Calculated properties

With PBEsol on HSE06 geometries, we obtain for the model's only Ge atom bonded to two O, one Ge and one H in the Ge in a stack of GeO2 on Ge(001) (model 2) (remark: atoms' shifts narrowly missed their lab check; one small model of the interface) an initial-state Ge 2p binding-energy shift (relative to the mean line inside the Ge) of -0.26 eV.